{"compound": "RuO2", "space_group": "C2/m", "system": "Cl substituting for O (site 1 of 3), 1 in 24", "method": "HSE06", "remark": "doubtful: the cell isn't fully relaxed", "substitution energy [eV]": 1.64}
{"compound": "orthorhombic ordered Be2Hf0.75Zr0.25", "space_group": "Fmmm, no. 69", "method": "r2SCAN", "mean distance from Zr to its 12 nearest neighbours [Å]": 2.716}
{"compound": "1T-Ta2CS2", "system": "free-standing 2D crystal, 2 monolayers", "method": "HSE12", "density of states within about 0.2 eV of the Fermi level [states/eV per atom]": 0.191}
{"compound": "tetragonal SnV4Ta3", "space_group": "P4/mmm, no. 123", "system": "neutral Sn monovacancy, 32-atom cell, chemical potentials of the pure elements", "method": "PET-OMAD-S (machine-learned potential)", "formation energy [eV]": 3.92}
{"compound": "orthorhombic Ag5Se2S", "space_group": "Imm2, no. 44", "method": "PET-OMAD-S (machine-learned potential)", "formation energy [eV per atom]": 0.01}
{"compound": "monoclinic In5N2As3", "space_group": "Cm, no. 8", "system": "substitutional C impurity at the N site, 1/6 substitution", "method": "HSE06", "density of states within about 0.4 eV of the Fermi level [states/eV per atom]": 0.128}
{"compound": "(110)-oriented orthorhombic Pt3Sb2 surface", "space_group": "Ibam, no. 72", "system": "22.3 Å thick", "method": "PET-OMAD-S (machine-learned potential)", "surface energy [J/m²]": 1.45}
{"compound": "tetragonal Ga4Ag3InS8", "space_group": "P4/m, no. 83", "method": "r2SCAN", "mean electron effective mass [electron masses]": 0.54}